Cd3Pb2Se3TeS (Cm) was studied in BEEF-vdW, where its hole effective mass (harmonic mean over directions) equals 0.661 m_e.
FeTi$_2$Ga$_2$ (P4/mbm) was studied in PBEsol, where its magnetic moment equals 0.17 μB per atom.
Within HSE06, YGeTaO$_6$ (P$\bar{3}$1m) is found to have a ΔH$_f$ of -2.81 eV per atom.
C$_4$H$_4$Br$_2$HgN$_2$ (C2/c) was studied in GLLB-SC (remark: doubtful), where its hole effective mass (harmonic mean over directions) equals 1.021 m_e.
RuNiAl$_2$ (P4/mmm) was studied in optB86b-vdW, where its lowest zone-center optical phonon frequency (negative if imaginary) equals 160.9 cm-1.
Within HSE06, SiO$_2$ (P6$_3$22) (uniaxial [0001] strain of -1.6%) is found to have an avg. transverse strain ε$_T$ of 0.560 %.
Within rVV10, C3H9IPb (P21/m) is found to have a density ρ of 3.469 g/cc, a mean distance to the closest neighbouring atom of 1.324 angstrom, a unit-cell edge length a of 6.439 angstrom, a unit-cell edge length b of 8.159 angstrom, a lattice constant c of 6.912 angstrom and a ∠(a, c) of the conventional cell of 91.41 °.
CuAgGa4As2Te4 (C222) (at 4 GPa) was studied in HSEsol, where its calculated E$_g$ equals 0.94 eV.
Bi6O8S (R-3) was studied in PBEsol (remark: doubtful), where its longest Bi bond length in the first coordination shell equals 2.518 angstrom.
Ba$_5$In (P4/mmm) (uniaxial [100] strain of +1%) was studied in r2SCAN, where its cell volume per atom equals 57.3 Å3/atom.
VReSe$_2$Te$_2$ (P$\bar{6}$m2) was studied in LDA, where its near-Fermi-level density of states (DOS, window half-width ≈ 0.2 eV) equals 0.729 states/eV per atom, its near-E$_F$ spin polarization equals -15.05 % and its largest local magnetic moment (spin contribution) equals 0.647 μB.
CSe$_2$ (P4$_2$/mnm) was studied in HSE06+D3(BJ), where its cell volume per atom equals 29.3 Å3/atom.